rev-vdW-DF2 run on elementary step H2* → 2H* on Ru(0001) in the presence of 6.9 CH3* per nm², 1.02 nm² cell finished: hydrogen–hydrogen distance in the transition structure (bond being broken) = 1.08 angstrom, magnitude of the TS imaginary frequency with the slab atoms held fixed = 568 cm-1, net Bader charge of the adsorbate at the transition state = -0.15 e
rev-vdW-DF2 run on H2* → 2 H* on aluminum/rhodium-terminated RhAl(110) precovered with 13.8 hydrogen atoms per square nanometre, 1.01 nm² cell (remark: getting through the layer probably has a higher barrier) finished: hydrogen–hydrogen distance in the transition structure (bond being broken) = 1.16 angstrom, magnitude of the TS imaginary frequency with the slab atoms held fixed = 769 cm-1, net Bader charge of the adsorbate at the transition state = -0.12 e, ZPE correction to the forward barrier = 0.02 eV
rev-vdW-DF2 run on H2* → 2 H* on Al-terminated Al3Ta(110) with 15.8 Ta atoms per nm² preadsorbed, 1.4 nm² cell finished: hydrogen–hydrogen distance in the transition structure (bond being broken) = 0.95 angstrom, magnitude of the TS imaginary frequency with the slab atoms held fixed = 303 cm-1, net Bader charge of the adsorbate at the transition state = -0.34 e, ZPE correction to the forward barrier = -0.06 eV